Simulation summary

K2BaSnI6 (R3), P = 2 GPa / HSE06 / volume change -11.62 %
Hf4InC2Sb (P-6m2), P = 5 GPa / r2SCAN / volume change -3.127 %